Computed values

Calculations on FePtCu2 in I-4m2 with hybrid DFT (HSE06) yield a calculated VBM–CBM gap of 0.0 eV.

Calculations on TiAl3-type Pd3In in I4/mmm with HSE12s yield a density of states within about 0.4 eV of the Fermi energy of 0.269 states/eV per atom.

Calculations on a bismuth atom occupying a hafnium lattice site in Co2HfSi2 in I4/mmm (1 out of 5) with HSEsol yield a density of states within about 0.4 eV of the Fermi energy of 0.302 states/eV per atom.

With DFT (r2SCAN), we obtain for an indium atom occupying a tin lattice site in ScFe2SnO6 in R3 (1 out of 4) an electron spin polarization in an energy window around EF of 0.11 % and a largest atomic spin magnetic moment of 3.875 Bohr magnetons.